HSE06 on r2SCAN geometries predicts that an O atom (bonded to 2 In, 1 Ga and 1 Zn; 3.50 Å from the defect) at an O vacancy holding one H (charge +1; as H on metal; the missing O was bonded to 2 In and 1 Ga; nearest metals In at 2.0 Å, In at 2.1 Å, Ga at 3.0 Å, In at 3.3 Å and Zn at 3.3 Å) in In-Ga-Zn oxide (amorphous, 1:2:1 metal atomic ratio) (remark: such values missed their lab check; a learned potential made the glass) has an oxygen-17 quadrupolar coupling C_Q of -2.19 MHz. HSE06 on r2SCAN geometries gives an O atom (bonded to 3 In; to 3 In and 1 Zn without the defect; 2.46 Å from the defect) at an O vacancy holding one H (charge -1; as H on metal; the missing O was bonded to 2 In and 1 Ga; nearest metals Ga at 1.8 Å, In at 2.2 Å, In at 2.4 Å, Ga at 3.4 Å and Zn at 3.5 Å) in In-Ga-Zn oxide (amorphous, 3:1:2 metal atomic ratio) (remark: such values missed their lab check; a learned potential made the glass; it may ionize in a larger cell; metals trap two of the electrons, and in HSE06 such forms are almost never as stable as charge +1) an oxygen-17 quadrupolar coupling C_Q of 4.12 MHz. HSE06 on r2SCAN geometries gives an O atom (bonded to 1 Ga and 2 Zn at 1.78 to 1.92 Å) in a-InGaZnO₄ cooled at a rate of 270 × 10¹² K/s (defect-free, quenched sample 1) (remark: such values missed their lab check; a learned potential made the glass) an oxygen-17 quadrupolar coupling C_Q of -5.13 MHz. r2SCAN predicts that an O atom (bonded to 1 In and 3 Zn; 2.92 Å from the defect) at an O vacancy holding two H (charge 0; as two H on metals; the missing O was bonded to 3 In; nearest metals In at 2.0 Å, In at 2.2 Å, In at 2.5 Å, Zn at 2.6 Å and In at 3.6 Å) in In-Ga-Zn oxide (amorphous, 3:1:1 metal atomic ratio) (remark: such values missed their lab check; a learned potential made the glass) has an oxygen-17 quadrupolar coupling C_Q of 3.82 MHz and an EFG asymmetry parameter η of 0.82. LAK on r2SCAN geometries gives an O atom (bonded to 4 Zn; 3.34 Å from the defect) at an O vacancy (charge 0; the missing O was bonded to 4 Zn; nearest metals Zn at 1.5 Å, Zn at 1.9 Å, Zn at 2.2 Å, Zn at 2.3 Å and Zn at 3.3 Å) in amorphous In-Zn-O with In:Zn = 1:3 (remark: such values missed their lab check; a learned potential made the glass; includes a lasting rearrangement of the glass) an oxygen-17 quadrupolar coupling C_Q of 0.98 MHz. LAK on r2SCAN geometries gives an O atom (bonded to 2 In and 2 Zn; 3.37 Å from the defect) at interstitial H (charge -1; as a hydroxyl; nearest metals Zn at 2.3 Å, Zn at 2.4 Å, In at 2.7 Å, In at 2.7 Å and In at 3.1 Å) in In-Ga-Zn oxide (amorphous, 5:1:6 metal atomic ratio) (remark: such values missed their lab check; a learned potential made the glass; metals trap two of the electrons, and in HSE06 such forms are almost never as stable as charge +1; includes a lasting rearrangement of the glass) an oxygen-17 quadrupolar coupling C_Q of -1.46 MHz. r2SCAN gives an O atom (bonded to 3 Ga at 1.80 to 2.09 Å) in amorphous Ga-Zn oxide (Ga:Zn = 5:1) (defect-free, quenched sample 2) (remark: such values missed their lab check; a learned potential made the glass) an oxygen-17 quadrupolar coupling C_Q of 6.04 MHz and an EFG asymmetry parameter η of 0.32. LAK on r2SCAN geometries gives an O atom (bonded to 3 Ga; 3.08 Å from the defect) at interstitial H (charge +1; as a hydroxyl; nearest metals Ga at 2.4 Å, Ga at 2.5 Å, Ga at 2.6 Å, Ga at 2.7 Å and Ga at 3.2 Å) in amorphous Ga2O3 (remark: such values missed their lab check; a learned potential made the glass) an oxygen-17 quadrupolar coupling C_Q of 5.59 MHz. r2SCAN predicts that an O atom (bonded to 4 Zn at 1.97 to 2.02 Å) in amorphous In-Zn-O with In:Zn = 1:2 (defect-free, quenched sample 1) (remark: such values missed their lab check; a learned potential made the glass) has an oxygen-17 quadrupolar coupling C_Q of 2.63 MHz and an EFG asymmetry parameter η of 0.45. LAK on r2SCAN geometries gives an O atom (bonded to 1 Ga and 2 Zn at 1.84 to 1.92 Å) in In-Ga-Zn oxide (amorphous, 1:1:2 metal atomic ratio) (defect-free, quenched sample 5) (remark: such values missed their lab check; a learned potential made the glass) an oxygen-17 quadrupolar coupling C_Q of 5.01 MHz. r2SCAN with semicore states gives an O atom (bonded to 1 Ga and 3 Zn at 1.83 to 2.48 Å) in In-Ga-Zn oxide (amorphous, 1:3:6 metal atomic ratio) (defect-free, quenched sample 1) (remark: such values missed their lab check; a learned potential made the glass) an oxygen-17 quadrupolar coupling C_Q of 3.76 MHz. LAK on r2SCAN geometries gives an O atom (bonded to 1 In and 2 Ga; 3.89 Å from the defect) at an O vacancy holding two H (charge +2; as one H on metal and a hydroxyl; the missing O was bonded to 3 In and 1 Zn; nearest metals Zn at 1.8 Å, In at 2.1 Å, In at 2.4 Å, In at 2.4 Å and Ga at 3.8 Å) in amorphous In-Ga-Zn oxide (In:Ga:Zn = 2:1:1) (remark: such values missed their lab check; a learned potential made the glass) an oxygen-17 quadrupolar coupling C_Q of 5.38 MHz. LAK on r2SCAN geometries predicts that an O atom (bonded to 4 In; 3.94 Å from the defect) at interstitial H (charge -1; as a hydroxyl; nearest metals In at 2.6 Å, In at 2.7 Å, In at 2.8 Å, In at 2.8 Å and Zn at 3.1 Å) in In-Ga-Zn oxide (amorphous, 4:2:3 metal atomic ratio) (remark: such values missed their lab check; a learned potential made the glass; it may ionize in a larger cell; metals trap two of the electrons, and in HSE06 such forms are almost never as stable as charge +1; includes a lasting rearrangement of the glass) has an oxygen-17 quadrupolar coupling C_Q of 2.45 MHz. LAK on r2SCAN geometries predicts that an O atom (bonded to 1 In and 2 Ga at 1.85 to 2.13 Å) (the highest in coupling of 3 such) in amorphous In-Ga-O with In:Ga = 1:5 (defect-free, quenched sample 2) (remark: such values missed their lab check; a learned potential made the glass) has an oxygen-17 quadrupolar coupling C_Q of 5.49 MHz. r2SCAN predicts that an O atom (bonded to 4 In; 2.63 Å from the defect) at an O vacancy (charge +2; the missing O was bonded to 4 In; nearest metals In at 2.0 Å, In at 2.4 Å, In at 2.5 Å, In at 2.7 Å and In at 3.2 Å) in non-crystalline In₂O₃ (remark: such values missed their lab check; a learned potential made the glass; includes a lasting rearrangement of the glass) has an oxygen-17 quadrupolar coupling C_Q of 2.01 MHz and an EFG asymmetry parameter η of 0.81. r2SCAN gives an O atom (bonded to 3 In and 1 Zn; 3.77 Å from the defect) at an O vacancy holding one H (charge -1; as H on metal; the missing O was bonded to 1 Ga and 2 Zn; nearest metals In at 1.6 Å, In at 1.8 Å, Zn at 1.9 Å, Zn at 3.5 Å and In at 3.6 Å) in In-Ga-Zn oxide (amorphous, 5:1:3 metal atomic ratio) (remark: such values missed their lab check; a learned potential made the glass; it may ionize in a larger cell; metals trap two of the electrons, and in HSE06 such forms are almost never as stable as charge +1) an oxygen-17 quadrupolar coupling C_Q of 1.22 MHz and an EFG asymmetry parameter η of 0.05. LAK on r2SCAN geometries gives an O atom (bonded to 2 In and 1 Ga; 3.96 Å from the defect) at interstitial H (charge +1; as a hydroxyl; nearest metals In at 2.6 Å, Ga at 2.8 Å, In at 2.8 Å, Ga at 3.0 Å and Ga at 3.0 Å) in amorphous In-Ga-O with In:Ga = 1:1 (remark: such values missed their lab check; a learned potential made the glass) an oxygen-17 quadrupolar coupling C_Q of 5.09 MHz. LAK on r2SCAN geometries gives an O atom (bonded to 2 In, 1 Ga and 1 Zn at 1.88 to 2.21 Å) in amorphous In-Ga-Zn oxide (In:Ga:Zn = 2:3:1) (defect-free, quenched sample 2) (remark: such values missed their lab check; a learned potential made the glass) an oxygen-17 quadrupolar coupling C_Q of 2.36 MHz. r2SCAN predicts that an O atom (bonded to 3 In and 1 Zn; 3.58 Å from the defect) at interstitial H (charge +1; as a hydroxyl; nearest metals In at 2.5 Å, In at 2.6 Å, In at 2.7 Å, In at 2.9 Å and In at 3.1 Å) in In-Ga-Zn oxide (amorphous, 10:1:1 metal atomic ratio) (remark: such values missed their lab check; a learned potential made the glass; includes a lasting rearrangement of the glass) has an oxygen-17 quadrupolar coupling C_Q of -1.96 MHz and an EFG asymmetry parameter η of 0.74. r2SCAN gives an O atom (bonded to 4 In; 3.42 Å from the defect) at an O vacancy (charge 0; the missing O was bonded to 2 In and 1 Ga; nearest metals In at 1.7 Å, In at 1.7 Å, Ga at 2.6 Å, Ga at 3.1 Å and Ga at 3.3 Å) in amorphous In-Ga-O with In:Ga = 2:1 (remark: such values missed their lab check; a learned potential made the glass; it may ionize in a larger cell) an oxygen-17 quadrupolar coupling C_Q of -1.29 MHz and an EFG asymmetry parameter η of 0.83. r2SCAN with semicore states predicts that an O atom (bonded to 1 In, 1 Ga and 1 Zn at 1.88 to 2.14 Å) in In-Ga-Zn oxide (amorphous, 4:1:1 metal atomic ratio) (defect-free, quenched sample 2) (remark: such values missed their lab check; a learned potential made the glass) has an oxygen-17 quadrupolar coupling C_Q of 3.87 MHz. r2SCAN gives an O atom (bonded to 1 In, 1 Ga and 1 Zn; 3.70 Å from the defect) at an O vacancy holding two H (charge 0; as two H on metals; the missing O was bonded to 1 Ga and 2 Zn; nearest metals Zn at 1.8 Å, Zn at 1.9 Å, Ga at 2.4 Å, Zn at 3.3 Å and Ga at 3.3 Å) in In-Ga-Zn oxide (amorphous, 1:1:4 metal atomic ratio) (remark: such values missed their lab check; a learned potential made the glass) an oxygen-17 quadrupolar coupling C_Q of 5.04 MHz and an EFG asymmetry parameter η of 0.33. LAK on r2SCAN geometries predicts that an O atom (bonded to 4 In; 2.39 Å from the defect) at an O vacancy holding one H (charge +1; as H on metal; the missing O was bonded to 4 In; nearest metals In at 2.2 Å, In at 2.3 Å, In at 2.5 Å, In at 2.7 Å and Zn at 2.9 Å) in amorphous In-Zn oxide (In:Zn = 5:1) (remark: such values missed their lab check; a learned potential made the glass) has an oxygen-17 quadrupolar coupling C_Q of 2.34 MHz.